* BaNa6P (space group R-3m): WC computed band gap 0.00 eV
* Mn4VFeSn2N2 (space group I4/mmm), on the lattice of Mn4VFeGe2N2: PBEsol (remark: doubtful) computed band gap 0.00 eV
* Ni4PdAgIn6 (space group P2/m): PBEsol computed band gap 0.00 eV
* CaSc2O4 (space group Pnma), at 10 GPa: ωB97X computed band gap 10.49 eV